Simulation summary

At the ωB97M-V/C-PCM//B3LYP-D4 level, the aqueous oxidation of the Ge-Si bond of Ge(SiH3)3-SiH3 (a cluster model of SiGe) by H2O2 with HF (3 further explicit waters, etchant at 1 mol/L, its parts already together, multistep oxidation) (remark: this method missed its lab check; ωB97M-V's barriers for Ge and SiGe are far above those from measured etch rates) shows a maximum Gibbs energy rise from the reactants or any minimum to a later transition state at 25 °C of 131.6 kJ mol⁻¹ and a base-10 logarithm of the per-bond Eyring rate in s⁻¹ at 25 °C and a pre-associated etchant concentration of 1 mol L⁻¹ of -10.3.

According to HSE06 hybrid DFT, scandium incorporated on the silicon sublattice in β-Si3N4 (charge 0, spin 1/2, about Cs symmetry, nucleus: Si with 4 N at 1.66 to 1.77 Å, 3.61 Å from the atom with the most spin, mean of 2 alike) has a N↑ − N↓ in the atom's Voronoi cell of 0.000 electrons, a l = 1 component of the spin population in the atom's PAW sphere of -0.001 electrons and a d contribution to the site's PAW-sphere spin magnetisation of 0.001 electrons.